Q: What does r2SCAN with spin–orbit coupling give for BaHgSnS4 (space group Pnn2)?
A: The valence-band spin splitting is 0.00 meV and the spin splitting ΔCB is 0.00 meV.